First-principles data

1. BiSnInCa in Pmmm, No. 47: r²SCAN+rVV10 N_3d(EF) of Ca in states/(eV·Ca atom) 0.28, N_5s(EF) of In in states/(eV·In atom) 0.16, N_5p(EF) of In in states/(eV·In atom) 0.30, N_5s(EF) of Sn in states/(eV·Sn atom) 0.059, N_5p(EF) of Sn in states/(eV·Sn atom) 0.51, N_6s(EF) of Bi in states/(eV·Bi atom) 0.045
2. ZnK2Si4O10 in P212121, No. 19: r²SCAN shifted to the HSE06 gap lowest photon energy with direct absorption coefficient α_dir ≥ 1 μm⁻¹ 6.37 eV, computed energy difference ΔE (absorption onset minus band gap) 0.17 eV, lowest photon energy with direct absorption coefficient α_dir ≥ 10 μm⁻¹ 8.02 eV, α at 589 nm (direct transitions only) 0.00 per μm, ideal solar cell efficiency η (thickness L = 0.5 μm, direct absorption) 0.0 %